Within r2SCAN+rVV10, tricarbonyl(trimethylenemethane)ruthenium adsorbed on a full inhibitor layer of 1,2,4-triazole (bound by triazole → C2H2N3* + ½ H2; 5.4 per nm²) on clean Cu(111) (cell footprint 1.48 nm²) (remark: not checked against measurements) is found to have a non-dissociative adsorption energy (negative if bound) of -0.46 eV. MoO2Cl2 adsorbed on a full inhibitor layer of (dimethylamino)dimethyl(3,3,3-trifluoropropyl)silane (bound by SiMe2(C2H4CF3)(NMe2) + H* → SiC5H10F3* + C2H7N; 2.1 per nm²), less one molecule per cell, on amorphous SiO2 with 4.1 OH per nm² (1.45 nm² cell) was studied in HSE06-D3(BJ)//r2SCAN+rVV10 (remark: not checked against measurements; one patch of a glass that a learned potential made; the slab has a lower form), where its non-dissociative adsorption energy (negative if bound) equals -0.87 eV. Within optB88-vdW//r2SCAN+rVV10, bis(cyclopentadienyl)ruthenium adsorbed on a full inhibitor layer of ethanol (bound by EtOH → C2H5O* + ½ H2; 5.7 per nm²) on clean Ru(0001) (cell footprint 1.57 nm²) (remark: not checked against measurements) is found to have a non-dissociative adsorption energy (negative if bound) of -0.65 eV. Within rev-vdW-DF2//r2SCAN+rVV10, Mo(CO)6 adsorbed on a full inhibitor layer of 1-hexyne (bound by BuCCH → C6H9* + ½ H2; 5.6 per nm²), less one molecule per cell, on bare TiN(100) (1.78 nm² cell) (remark: not checked against measurements) is found to have a non-dissociative adsorption energy (negative if bound) of -0.51 eV.